First-principles data

Formula, Symmetry, Case, Theory, Remark, Result
SiHCl3(a) → SiHCl2(a) + Cl(a) on the Ru(0001) facet, -, -, rev-vdW-DF2, it probably has a faster way to split; the saddle is mainly another motion than the bond's breaking; further bonds break past the saddle, length of the breaking Cl-Si bond in the transition state 2.10 Å; magnitude of the TS imaginary frequency with the slab atoms held fixed 165 1/cm; total net Bader charge of the adsorbed species in the TS geometry -0.13 e; ZPE(TS) − ZPE(reactant state) -0.01 eV
gas-phase dissociation MoCp2H⁻ → MoCp2⁻ + H, -, -, ωB97M-V//ωB97X-D3(BJ), not checked against measurements, dissociation energy D_0 2.75 eV
underdense amorphous InGaZnO4 of density 5.53 g/cm³, -, "O atom (bonded to 4 In; 3.79 Å from the defect) at interstitial H (charge +1; as a hydroxyl; nearest metals In at 2.6 Å, Zn at 2.7 Å, In at 2.8 Å, Ga at 3.0 Å and In at 3.1 Å)", r2SCAN, "not checked against measurements; a learned potential made the glass; without the cell's charged background, about 0.2 eV higher per unit of positive charge; with the core hole its sign may differ", "O 1s BE shift (initial state only) vs. mean O BE of the defect-free film -0.20 eV; initial-state contribution to the O 1s binding energy shift, referenced to the same atom with no defect present 0.26 eV"
CaAu5, F-43m, r2SCAN structure, r2SCAN + Boltzmann transport with a constant mean free path, this method missed its lab check, low-field Hall coefficient R0 at T = 295 K -1.21 ×10⁻¹⁰ m³/C
a-Al2O3 with an OH site density of 7.2 sites/nm², -, "reaction OH* + OctSH → C8H17S* + H2O (OctSH = 1-octanethiol), 2.22 nm² slab cell, gas phase at 10 Pa", transition-state theory on optB88-vdW//r2SCAN+rVV10, r2SCAN+rVV10 missed its lab check on sticking probabilities; a lower path may exist; one patch of a glass that a learned potential made; the slab has a lower form, "kB T² d ln k/dT for the reaction from the adsorbed state at 250 °C 1.10 eV; common logarithm of the forward reaction rate coefficient (per second, from the adsorbed state) at 250 °C 1.5; log10 of the rate constant of the reverse reaction in s⁻¹ at 250 °C 11.9; log10 γ (γ = reaction probability per collision) at 250 °C -4.7"
tetragonal P42/nmc ZrO2 with Ce substituting 6.25% of the cations, -, "-3% biaxial strain relative to the polar phase's (001) plane, lowest-energy orientation for this phase, one Zr30Ce2O64 SQS cell", r2SCAN, the same calculation in r2SCAN+rVV10 missed its lab check, ΔE relative to the polar Pca2_1 film -17.1 meV per formula unit
interstitial O in a non-crystalline In-Ga-Zn mixed oxide (In:Ga:Zn = 3:1:1 by moles of metal), -, "peroxo species when q = 0, r(O–In) = 2.26, 2.29, 2.31 Å and, for the partner atom, r(O′–In) = 2.27, 2.28 Å", HISS, "a learned potential made the glass; not checked against measurements, and a related check on crystals missed; a single hole may be bound too weakly; one site in one model", (0/−1) CTL below the CBM 0.35 eV; (−1/−2) CTL below the CBM 0.74 eV; (0/−1) CTL above the VBM 2.54 eV; (−1/−2) CTL above the VBM 2.15 eV
wurtzite AlN with Lu on 33.3% of the cation sites, -, "(0001) film at +2% biaxial strain, one quasi-random Al32Lu16N48 cell, single domain", r2SCAN+rVV10, not checked against measurements, "piezoelectric stress coefficient e33 2.68 C/m²; piezoelectric stress coefficient e31 -0.70 C/m²; piezoelectric stress coefficient e15 -0.17 C/m²; piezoelectric modulus e31,f of a laterally clamped film -2.36 C/m²"
a-SiO2 terminated by OH at an areal density of 4.1 nm⁻², -, "band of the O-H stretch of hydrogen-bonded OH bonded to Si (one mode per cell) at the reacting site after the step O-H* + O-SiCl3* → (O)2SiCl2* + HCl (earlier: SiCl4 binds at O-H and loses Cl as HCl), slab model with a cell area of 1.5 nm²", rev-vdW-DF2, "one small patch, and a learned potential made the glass; the product may have lower forms", mean bond distance of the stretching bonds 0.978 Å
"hydroxylated monoclinic ZrO2(-111), with 4.5 bridging OH per nm²", -, "reaction O-H* + Hf(MeCp)2Me(OMe) → O-Hf(MeCp)2Me* + MeOH (Hf(MeCp)2Me(OMe) = methoxo(methyl)bis(methylcyclopentadienyl)hafnium), 1.33 nm² cell", HSE06-D3(BJ)//r2SCAN+rVV10, not checked against measurements, "reaction energy with the products still adsorbed, referenced to the separated reactants -2.07 eV; energy of the separated products relative to the separated reactants -1.36 eV; reaction energy for desorption of the gaseous product 0.72 eV"
gas-phase reaction CH3C(CH2)OH → CH2CCH2 + H2O, -, -, transition-state theory on PBE0-D3(BJ) with Lindemann falloff, the same calculation in ωB97M-V missed its lab check on main-group rates, log10 k (s⁻¹) at 300 °C in 100 Pa N2 -16.1
aqueous acid attack by H3O⁺ on cluster-modeled SnO2 (Sn(OH)3-OSn(OH)3) with hydrolytic Sn-O bond rupture, -, "no further explicit waters, etchant at 1 mol/L, hydrolysis", LC-ωPBE-D3(BJ)/SMD//B3LYP-D4, "this method missed its lab check; the metal has fewer neighbors than in many solids, so may react far more easily than its film; the metal may hold too few waters; with so few waters the separated reactants lie too high, so the etchant seems too reactive; ωB97M-V's barriers on metals are below measured ones; forms with a further bridge, which can be much lower, were left out", largest free energy barrier at 25 °C measured from the reactants or any preceding minimum 50.9 kJ mol⁻¹; per-bond log10 TST rate (rate in s⁻¹) for 1 M etchant at T = 25 °C 3.9
aqueous-phase oxidation of In(OH)2(H2O)-PH2 (a model cluster for InP) with H2O2 at the In-P bond, -, "extra explicit H2O: 3, etchant: 1 mol/L, reaction type: multistep oxidation", ωB97M-V/SMD//B3LYP-D4, this method missed its lab check; includes the metal's uptake of water; the metal may hold too few waters, electronic energy of the reactant complex relative to the isolated reactants -84.7 kJ mol⁻¹; electronic energy of the first intermediate relative to the separated reactants (with the bond whole and no new group other than water on the metal after the oxidant has split) -352.1 kJ/mol; electronic energy of the second saddle point (2 H transferred) relative to the separated-reactant asymptote -353.0 kJ mol⁻¹; electronic energy of the second intermediate relative to the separated reactants (with the bond whole and no new group other than water on the metal after the oxidant has split) -399.6 kJ/mol; electronic energy of TS3 (In–O bond formation) relative to separated reactants -377.4 kJ mol⁻¹; electronic energy of the third intermediate relative to the separated reactants (with the bond whole and a new group other than water on the metal after the oxidant has split) -399.4 kJ/mol
electron-induced dipolar dissociation of gaseous NiCl2(C2H4) into Cl⁻ and NiCl(C2H4)⁺, -, -, CCSD(T)//ωB97X-D3(BJ), not checked against measurements, thermochemical reaction threshold ΔE(0 K) 7.84 eV
outward diffusion of N at the Mo(110) surface, -, "the most weakly bound atom of an adsorbed layer of 10.7 N atoms/nm² (6 per cell), with the others left on the surface, from its most stable site 2.15 to 4.3 Å deep to that up to 2.15 Å deep", RPBE on rescaled rev-vdW-DF2 geometries, "not checked against measurements; a whole plane shifted sideways, so it may depend on the slab's size", "energy barrier for the entire pathway, neglecting zero-point vibrational energy 0.93 eV"
amorphous In-Ga-Zn oxide (In:Ga:Zn = 2:2:1), -, "Zn atom (with a share of the trapped electrons; neighbours O at 1.98, 1.98 and 2.01 Å; nearest metal In at 2.62 Å; 5.42 Å from the defect) at interstitial H (charge -1; as a hydroxyl; nearest metals In at 2.6 Å, In at 2.8 Å, In at 2.9 Å, Ga at 3.0 Å and In at 3.1 Å)", r2SCAN, "a learned potential made the glass; the structure isn't a minimum in HSE06; metals trap two of the electrons, and in HSE06 such forms are almost never as stable as charge +1; includes a lasting rearrangement of the glass", s-electron gain inside the atomic sphere vs. the same atom with no defect 0.05